Q: What does r²SCAN give for FeLa4 [#43]?
A: The states at the Fermi level is 0.90 per eV per atom.

Task: estimate the r²SCAN result for Al8Au4SiSr [#99].
Answer: absorption of a small sphere in water (400 to 700 nm) 16 μm²/μm³ and absorption of a small sphere in water (700 to 1350 nm) 7.1 μm²/μm³